Simulation summary

ScCu2Si2 (I4/mmm)
functional: TASK
remark: not checked against measurements
ρλ along the a axis at constant λ: 18.5 ×10⁻¹⁶ Ω m²
(ρ₀λ)_c, constant mean free path: 18.2 ×10⁻¹⁶ Ω m²
direction-averaged ρ₀λ product (constant mean free path approximation): 18.4 ×10⁻¹⁶ Ω m²

Pt1 Ta1 Te5 (Cmcm), r2SCAN-relaxed structure, a < b < c
functional: HSE06 hybrid DFT
remark: without dispersion, so weakly bound layers or chains may lie too far apart
ρλ along the a axis at constant λ: 23.0 ×10⁻¹⁶ Ω m²
b-axis ρ₀λ figure of merit in the constant-mean-free-path approximation: 571 ×10⁻¹⁶ Ω m²
(ρ₀λ)_c, constant mean free path: 40.6 ×10⁻¹⁶ Ω m²
ρλ product (constant mean free path, from the direction-averaged conductivity): 42.9 ×10⁻¹⁶ Ω m²

α-diniobium carbide (Pnma), relaxed using the r2SCAN functional, b the shortest axis and a the longest
functional: r²SCAN with spin–orbit coupling
ρλ along the a axis at constant λ: 46.4 ×10⁻¹⁶ Ω m²
b-axis ρ₀λ figure of merit in the constant-mean-free-path approximation: 47.0 ×10⁻¹⁶ Ω m²
(ρ₀λ)_c, constant mean free path: 32.8 ×10⁻¹⁶ Ω m²
ρλ product (constant mean free path, from the direction-averaged conductivity): 40.9 ×10⁻¹⁶ Ω m²

β1-Cu3Al (Fm-3m)
functional: r2SCAN meta-GGA
remark: not checked against measurements; the phonons aren't converged; the lattice has imaginary phonons at 295 K in one or more functionals
product of bulk resistivity and electron mean free path, ρ₀λ, for constant mean free path: 7.17 ×10⁻¹⁶ Ω m²

YVB4 (Pbam), r2SCAN structure, axes c < a < b
functional: r2SCAN meta-GGA
ρλ along the a axis at constant λ: 73.0 ×10⁻¹⁶ Ω m²
b-axis ρ₀λ figure of merit in the constant-mean-free-path approximation: 41.4 ×10⁻¹⁶ Ω m²
(ρ₀λ)_c, constant mean free path: 31.6 ×10⁻¹⁶ Ω m²
ρλ product (constant mean free path, from the direction-averaged conductivity): 43.2 ×10⁻¹⁶ Ω m²

α-molybdenum disilicide (I4/mmm)
functional: HSE06 hybrid DFT
remark: not checked against measurements
ρλ along the a axis at constant λ: 76.1 ×10⁻¹⁶ Ω m²
(ρ₀λ)_c, constant mean free path: 66.8 ×10⁻¹⁶ Ω m²
direction-averaged ρ₀λ product (constant mean free path approximation): 72.7 ×10⁻¹⁶ Ω m²

L12 Pt$_3$Ga, r2SCAN-relaxed structure
functional: HSE06 hybrid DFT
remark: the lattice has imaginary phonons at 295 K in one or more functionals
product of bulk resistivity and electron mean free path, ρ₀λ, for constant mean free path: 11.5 ×10⁻¹⁶ Ω m²

tantalum nitride (P-62m), r2SCAN-relaxed structure
functional: r2SCAN meta-GGA
ρλ along the a axis at constant λ: 34.7 ×10⁻¹⁶ Ω m²
(ρ₀λ)_c, constant mean free path: 39.4 ×10⁻¹⁶ Ω m²
ρλ product (constant mean free path, from the direction-averaged conductivity): 36.2 ×10⁻¹⁶ Ω m²

beta′-AgZn (Pm-3m), r2SCAN-relaxed structure
functional: DFT (PBEsol)
product of bulk resistivity and electron mean free path, ρ₀λ, for constant mean free path: 8.12 ×10⁻¹⁶ Ω m²

CrB-type zirconium monosilicide
functional: TASK
remark: not checked against measurements
ρλ along the a axis at constant λ: 26.3 ×10⁻¹⁶ Ω m²
b-axis ρ₀λ figure of merit in the constant-mean-free-path approximation: 24.3 ×10⁻¹⁶ Ω m²
(ρ₀λ)_c, constant mean free path: 20.9 ×10⁻¹⁶ Ω m²
direction-averaged ρ₀λ product (constant mean free path approximation): 23.6 ×10⁻¹⁶ Ω m²

K1 Na2 (P6$_3$/mmc), r2SCAN-relaxed structure
functional: HSE06 hybrid DFT
remark: a lower, magnetic state may exist
ρλ along the a axis at constant λ: 23.3 ×10⁻¹⁶ Ω m²
(ρ₀λ)_c, constant mean free path: 22.7 ×10⁻¹⁶ Ω m²
ρλ product (constant mean free path, from the direction-averaged conductivity): 23.1 ×10⁻¹⁶ Ω m²

La1 Ni1 Si2 (Cmcm), relaxed using the r2SCAN functional, c the shortest axis and b the longest
functional: LAK
ρλ along the a axis at constant λ: 14.9 ×10⁻¹⁶ Ω m²
b-axis ρ₀λ figure of merit in the constant-mean-free-path approximation: 24.1 ×10⁻¹⁶ Ω m²
(ρ₀λ)_c, constant mean free path: 11.5 ×10⁻¹⁶ Ω m²
ρλ product (constant mean free path, from the direction-averaged conductivity): 15.4 ×10⁻¹⁶ Ω m²

In1 La1 Ni2 (Pmma), after r2SCAN structural relaxation, unit cell with b < a < c
functional: r2SCAN meta-GGA
ρλ along the a axis at constant λ: 16.8 ×10⁻¹⁶ Ω m²
b-axis ρ₀λ figure of merit in the constant-mean-free-path approximation: 15.7 ×10⁻¹⁶ Ω m²
(ρ₀λ)_c, constant mean free path: 20.8 ×10⁻¹⁶ Ω m²
ρλ product (constant mean free path, from the direction-averaged conductivity): 17.5 ×10⁻¹⁶ Ω m²

MoAl5 (P6322), r2SCAN structure
functional: r2SCAN meta-GGA
ρλ along the a axis at constant λ: 24.0 ×10⁻¹⁶ Ω m²
(ρ₀λ)_c, constant mean free path: 28.9 ×10⁻¹⁶ Ω m²
ρλ product (constant mean free path, from the direction-averaged conductivity): 25.4 ×10⁻¹⁶ Ω m²

orthorhombic dinickel silicide, after r2SCAN structural relaxation, unit cell with b < a < c
functional: DFT (PBEsol)
ρλ along the a axis at constant λ: 10.6 ×10⁻¹⁶ Ω m²
b-axis ρ₀λ figure of merit in the constant-mean-free-path approximation: 11.3 ×10⁻¹⁶ Ω m²
(ρ₀λ)_c, constant mean free path: 12.4 ×10⁻¹⁶ Ω m²
ρλ product (constant mean free path, from the direction-averaged conductivity): 11.4 ×10⁻¹⁶ Ω m²

Ca2 Na2 O10 Ta3 (I4/mmm), r2SCAN-relaxed structure
functional: DFT (PBEsol)
ρλ along the a axis at constant λ: 33.2 ×10⁻¹⁶ Ω m²
(ρ₀λ)_c, constant mean free path: 10400 ×10⁻¹⁶ Ω m²
ρλ product (constant mean free path, from the direction-averaged conductivity): 49.7 ×10⁻¹⁶ Ω m²